Simulation summary

When the (11-1) surface of beta-HfMo2O8 (C2/c) is calculated with r2SCAN, the surface energy is 0.62 J/m2.